crystal & symmetry & system & functional & remark & result \\
\hline
amorphous In-Ga-Zn oxide (In:Ga:Zn = 2:1:3) & - & Ga atom (bonded to 5 O; to 4 O without the defect; 2.77 Å from the defect) at interstitial H (charge +1; as a hydroxyl; nearest metals Zn at 2.3 Å, Zn at 2.3 Å, Zn at 2.7 Å, Zn at 2.7 Å and Ga at 2.8 Å) & LAK on r²SCAN geometries & such values missed their lab check; a learned potential made the glass & ⁷¹Ga C_Q 12.8 MHz \\
gas-phase dissociative ionization e⁻ + Fe(CO)4(CNMe) → Fe(CO)3(CNMe)⁺ + CO + 2 e⁻ & - & CNMe: methyl isocyanide & B2GP-PLYP-D3(BJ)//ωB97X-D3(BJ) & this method's mean absolute error is over its lab check's limit; the double hybrid and the other functionals disagree; a ground state's spin is unsure & Eth (thermochemical, 0 K) 9.98 eV \\
splitting of chemisorbed SiBrI into adsorbed SiBr and an iodine adatom on Si-terminated NbSi2(10-12) & - & - & harmonic transition-state theory on optB88-vdW//rev-vdW-DF2 & the same calculation in rev-vdW-DF2 missed its lab check on barriers; the saddle has no imaginary mode on a rigid slab; the surface itself rearranges & lg(k_fwd/s⁻¹) at 200 °C 12.9; lg(k_fwd/s⁻¹) at 300 °C 12.8; lg(k_fwd/s⁻¹) at 400 °C 12.7; log10 of the reverse rate constant in s⁻¹ at 300 °C, per site at unit coverages 4.9 \\
RuAl & Pm-3m & randomly placed Ru vacancies, 2.8 per 100 lattice sites, or 6% of the Ru sites & PBEsol & - & rms displacement u_rms of atoms from their lattice sites 0.02 Å; largest principal strain against the perfect crystal at equal volume (in any cell, uncertain by up to 2 points) 0.1 % \\
diamond cubic Si & Fd-3m & interstitial vanadium (V, which isn't a vacancy), net spin 3 μB at charge +2 and 4 μB at charge +1 & HSE06 & this level is far from its measurements; such values missed their lab check & lattice relaxation energy in charge state +2, starting from the relaxed structure of charge state +1 0.02 eV; Huang–Rhys S of the final charge state +2 after a vertical transition at the geometry of charge state +1 0.54; ħΩ (charge +2, +2/+1 configuration coordinate) 31 meV; lattice relaxation energy in charge state +1, starting from the relaxed structure of charge state +2 0.02 eV; Huang–Rhys S of the final charge state +1 after a vertical transition at the geometry of charge state +2 0.54; ħΩ (charge +1, +2/+1 configuration coordinate) 31 meV \\
pristine Mo(110) & - & Hf atom (bonded to 4 Br, and to 4 Mo of the surface) of intact adsorbed HfBr4, surface coverage 0.89 nm⁻² & r²SCAN ΔSCF on r²SCAN+rVV10 geometries & not checked against measurements; partly dissociated, with a bond stretched by over 18%; less sure for a transition metal in a compound & Hf 4f7/2 CLS relative to Hf coordinated to 4 Br in an isolated HfBr4 molecule, with the pre-adsorption surface work function added -4.04 eV; hafnium 4f7/2 chemical shift (initial-state part, relative to hafnium bonded to 4 Br in HfBr4 vapour, after adding the work function of the surface without adsorbates) -1.06 eV; Hf 4f7/2 binding-energy shift due to final-state effects, relative to hafnium bonded to 4 bromine atoms in gaseous HfBr4, after adding the work function of the surface without adsorbates -2.98 eV \\
rhombohedral LiNbO3 (lithium niobate) & R3c & LiNbO3-type phase, stretched in the [0001] direction under uniaxial stress conditions & r²SCAN & past the first instability in r2SCAN & lateral strain ε_lat parallel to [2-1-10] at 27.5% axial extension -2.1 % \\
reaction SiCl2* → SiCl* + Cl* on Ni/Si-terminated NiSi(111) precovered with 3.5 Cl per nm² & - & simulation cell of 1.16 nm² in the surface plane & rev-vdW-DF2 & this method missed its lab check on clean surfaces' barriers; the saddle has no imaginary mode on a rigid slab; the surface itself rearranges; the layer rearranges into a higher form than its reference, and a lower one may exist & activation energy from the adsorbed reactant 0.39 eV; Ea,rev (from separately adsorbed products) 0.96 eV; ΔΔE_TS (covered − clean, each vs. gas phase) 0.59 eV \\
C14 Cu2Cd & - & geometry optimized at the r²SCAN level & LAK + Boltzmann transport with a constant mean free path & not checked against measurements & orbital MR (B ⊥ I, Bλ = 100 T nm, three-axis average) 4.3 %; orbital MR (B ⊥ I, Bλ = 1000 T nm, three-axis average) 72 %; longitudinal orbital magnetoresistance Δρ/ρ at Bℓ = 100 T nm, averaged over three axes 2.3 %; longitudinal orbital magnetoresistance Δρ/ρ at Bℓ = 1000 T nm, averaged over three axes 33 % \\
tetragonal BaPd2P2 & P4/mmm & geometry optimized at the r²SCAN level & r²SCAN with spin–orbit coupling & - & ballistic conductance per unit area across the (001) plane 0.249 ×10¹⁵ S/m²; ballistic conductance per unit area across the (100) plane 0.330 ×10¹⁵ S/m²; ballistic conductance per unit area across the (110) plane 0.400 ×10¹⁵ S/m²; ballistic conductance per unit area across the (101) plane 0.333 ×10¹⁵ S/m²; ballistic conductance per unit area across the (111) plane 0.377 ×10¹⁵ S/m² \\
monoclinic (P21/c) ZrO2 with Si on 6.25% of the cation sites & - & clamped to the polar phase's (111) plane at +1% biaxial strain, in its own lowest orientation, one quasi-random Zr30Si2O64 cell & r²SCAN+rVV10 & the monoclinic phase is strongly distorted & Born effective charge Z* of Si (average) 3.89 e; Born effective charge Z* of Zr (average) 5.36 e; Born effective charge Z* of O (average) -2.63 e \\
CHCHCCHCHO on Ru(0001) & - & - & rev-vdW-DF2 & - & minimum bond length from adsorbed-species carbon to surface ruthenium 2.05 Å; minimum bond length from adsorbed-species hydrogen to surface ruthenium 1.88 Å; minimum bond length from adsorbed-species oxygen to surface ruthenium 2.12 Å; longest C-C bond length in the adsorbate 1.45 Å; r(C–H) within the adsorbate 1.20 Å; r(C–O) within the adsorbate 1.31 Å \\
gas-phase dissociative ionization e⁻ + Bi(vinyl)2 → Bi(vinyl)⁺ + C2H3 + 2 e⁻ & - & - & r²SCAN-D4//ωB97X-D3(BJ) & not checked against measurements & Eth (thermochemical, 0 K) 9.60 eV \\
monoclinic hafnium oxide & - & Te substituting for O, most stable configuration of each charge state & HSE06 & the supercell may bias an open shell's anisotropy; not checked against measurements & algebraically smallest eigenvalue of Pij, the elastic dipole tensor, in the -1 charge state with EF at the valence-band edge (positive if the crystal expands) 9.6 eV; intermediate principal component of the defect elastic dipole in charge state -1, Fermi energy at the valence-band maximum, positive for a defect that expands the host 21.2 eV; largest principal elastic dipole component, q = -1, Fermi level referenced to and set at the VBM (positive sign for lattice dilation) 40.1 eV \\
cubic Ge (germanium) & Fd-3m & full 60° dislocation, Burgers vector 1/2⟨110⟩, line along ⟨110⟩, glide plane (111), core structure: glide set, with a 5/7 ring and its core atoms paired along the line, dipole array with cores 20 Å apart & r²SCAN & not checked against measurements; the cell has little or no gap, so it may not be converged & min. core bond angle 92 deg; maximum bond angle at the dislocation core 139 deg \\
vitreous Si2N2O & - & reaction Si-N + HF → Si-F + H-N of one molecule with one Si-N bond, one representative bond, length 1.75 Å, reacting Si center with 1 O and 3 N neighbors, departing N with 3 Si at 87° and 134° relative to the bond & r²SCAN+rVV10 & a learned potential made the glass; other bonds change too & reaction-energy zero-point correction ΔZPE (free gas and pristine glass as reference) 0.12 eV \\
bare NiAl (110) substrate & - & O atom (bonded to C, and to Al of the surface; one of 2 alike) of intact adsorbed CO2, surface coverage 1.08 nm⁻² & PBEsol ΔSCF on r²SCAN+rVV10 geometries & its lab check passed, but had no case like this; at best metastable, as a reacted form is lower & O 1s XPS peak position on a Fermi-referenced binding-energy scale calibrated with one measured line 531.23 eV \\
tetragonal Ti2N (dititanium nitride) & P42/mnm & diffusion of interstitial Ag & r²SCAN & - & Ag magnetic moment at the saddle point 0.0 μB; saddle-point relaxation volume 15.8 Å³; d_min(Ag-Ti) at the TS 2.31 Å; d_min(Ag-N) at the TS 2.55 Å \\
an extra Al atom in phosphosilicate glass with one P to eight Si & - & charge +2, mean over cells' lowest sites & r²SCAN & this method missed its lab check; the glass is a bond-switching model; charge or spin leaves the guest in some cells & nearest-neighbour distance from Al 1.73 Å \\
orthorhombic IrPdB & Fdd2 & crystal structure from r2SCAN, cell edges c, a, b in order of increasing length & r²SCAN with spin–orbit coupling & - & a-axis ρ₀λ figure of merit in the constant-mean-free-path approximation 15.7 ×10⁻¹⁶ Ω m²; b-axis ρ₀λ figure of merit in the constant-mean-free-path approximation 28.2 ×10⁻¹⁶ Ω m²; resistivity–mean free path product for transport along c, constant-λ approximation 15.4 ×10⁻¹⁶ Ω m²; ρ×λ figure of merit (constant mean free path, from the isotropic average of the conductivity tensor) 18.3 ×10⁻¹⁶ Ω m² \\
a free-standing (011) film of 8 cation layers cut from monoclinic (P21/c) Hf0.5Zr0.5O2 & - & Hf and Zr in alternate planes, at +1.5% biaxial strain, bare & HSE06 on r²SCAN+rVV10 geometries & this method missed its lab check; the k-mesh can miss a band edge & ionisation energy from the bulk band edge (face with the higher vacuum level) 6.86 eV; IE from the bulk valence band edge (lower-E_vac face) 6.84 eV \\
the reaction CH2NH2* → CHNH2* + H* on N-terminated ε-TaN(10-11) & - & - & RPBE//rev-vdW-DF2 & not checked against measurements & ΔrE for separately adsorbed species -0.51 eV \\
wurtzite aluminum nitride & P63mc & Al on the N site, charge -1, spin 1/2, about Cs symmetry, nucleus: N with 4 Al at 1.86 to 1.91 Å, 3.15 Å from the atom with the most spin, mean of 2 alike & HSE06 & - & nitrogen-14 hyperfine interaction tensor eigenvalue closest to zero 18.3 MHz; ¹⁴N A-tensor eigenvalue of intermediate magnitude 18.3 MHz; largest-magnitude principal value of the ¹⁴N hyperfine tensor 28.6 MHz; core spin-polarisation contribution to the ¹⁴N Fermi contact term -3.12 MHz \\
amorphous Si4O5N2 & - & reaction Si-O + H2O → Si-OH + H-O of one molecule with one Si-O bond, at one 1.62 Å bond picked as typical, with the attacked Si bonded to 4 O, and the leaving O to 2 Si at an angle of 128° to the bond & transition-state theory on r²SCAN+rVV10 & not checked against measurements; a learned potential made the glass; the highest of 2 saddles; no tunnelling or back reaction & log₁₀ A (pre-exponential factor A in s⁻¹, with zero-point correction, 25 °C) 13.9; log10 of the first-order rate constant in s⁻¹ at 400 °C for a molecule adjacent to the bond -2.8; base-10 logarithm of the per-bond reaction rate in s⁻¹ under equilibrium with the gas phase (p = 1 bar, T = 400 °C) -7.2; log₁₀ A (pre-exponential factor A in s⁻¹, with zero-point correction, 400 °C) 12.9; log10 of the first-order rate constant in s⁻¹ at 900 °C for a molecule adjacent to the bond 3.6; base-10 logarithm of the per-bond reaction rate in s⁻¹ under equilibrium with the gas phase (p = 1 bar, T = 900 °C) -2.0 \\
6-atom Ag cluster on bare β-Si3N4(0001) & - & most stable structure located, not reacted with the substrate & HSE06+D3(BJ)//r²SCAN+rVV10 & the same calculation in r2SCAN+rVV10 missed its lab check; the surface is metastable, as it has a lower form; the flat form isn't level & island binding energy per atom with respect to well-separated adatoms (> 0 if bound) 0.28 eV; average energy per atom needed to remove all atoms of the cluster from the surface to vacuum as free atoms 2.57 eV; fragmentation energy into adsorbed clusters of 4 and 2 atoms 0.61 eV \\
CrB-type HfAl & - & - & optB88-vdW//rev-vdW-DF2 & - & heat of formation at 298 K from harmonic phonons -0.397 eV atom⁻¹ \\
gaseous TiF4(CO) & - & name: carbonyltetrafluorotitanium & r²SCAN-D4//ωB97X-D3(BJ) & not checked against measurements; DFT may falsely share the charge between the ion's pieces & adiabatic ionization potential (cation consists of loosely bound fragments) 11.94 eV \\
the reaction SiBr2N(CH3)2* → SiBrN(CH3)2* + Br* on Si-terminated tetragonal WSi2(112) & - & - & RPBE//rev-vdW-DF2 & - & activation energy from the adsorbed reactant 0.09 eV \\
SbEt3 adsorbed on bare Cu(111) & - & molecular adsorbate, areal density 0.67 nm⁻² & rev-vdW-DF2 & the same calculation in r2SCAN+rVV10 missed its lab check & adsorbate binding energy Eb (more negative = stronger binding) -1.56 eV \\
gaseous WF5(NEt2)⁻ & - & doublet, anion of: (diethylamido)pentafluorotungsten & ωB97X-D3(BJ) & - & maximum Hirshfeld net spin (α − β) at any one fluorine centre 0.05; NEt2 Hirshfeld spin population 0.03 \\
gaseous TiCl4(OH2) & - & name: aquatetrachlorotitanium & binary-encounter-Bethe (BEB) theory on Hartree-Fock orbitals with an ωB97M-V threshold & not checked against measurements; Hartree-Fock's electronic state may differ from DFT's & total EI cross section (100 eV) 16.7 Å²; total EI cross section (200 eV) 13.3 Å²; total EI cross section (500 eV) 7.80 Å²; total EI cross section (1000 eV) 4.73 Å² \\
gas-phase reaction GeH3(NMe2) → GeH2 + HNMe2 & - & - & ωB97M(2)//PBE0-D3(BJ) & not checked against measurements & 298 K reaction enthalpy 154.7 kJ mol⁻¹ \\